Task: estimate the r²SCAN result for a Ga atom (with a share of the trapped electrons; neighbours O at 1.93, 1.94 and 2.05 Å; nearest metal Zn at 2.70 Å; 1.95 Å from the defect) at an O vacancy holding one H (charge -1; as H on metal; the missing O was bonded to 1 In, 2 Ga and 1 Zn; nearest metals Ga at 2.0 Å, Zn at 2.0 Å, Ga at 2.2 Å, In at 2.4 Å and Zn at 3.3 Å) in a-InGaZnO₄ (remark: a learned potential made the glass; it may ionize in a larger cell; metals trap two of the electrons, and in HSE06 such forms are almost never as stable as charge +1).
Answer: increase in s-electron count within the atomic sphere relative to the same atom without the defect 0.19